Computed values

formula & symmetry & method & remark & formation energy [eV per atom] \\
\hline
Bi2SbTe3 & P-3m1 & vdW-DF3-opt1 & - & -0.2 \\
TaW2Cu & Fm-3m & PBEsol & - & 0.4 \\
RbGeCl3 & Cmcm & LDA & doubtful: it includes the strain energy of another functional's geometry & -1.4 \\
Zr2Pt6B & Fm-3m & OFR2 & - & -0.8 \\
CsHfI3 & P6_3/mmc & LDA & - & -1.4 \\
Rb2MnI6 & Fm-3m & PBEsol & - & -1.0 \\
MgV2S4 & Pnnm & PET-OMat-S (machine-learned potential) & - & -1.1 \\
Li2PbGeSe4 & I-42m & mBEEF & doubtful: it relaxed to a cell whose proportions differ from the given one's by over 8% & -0.8 \\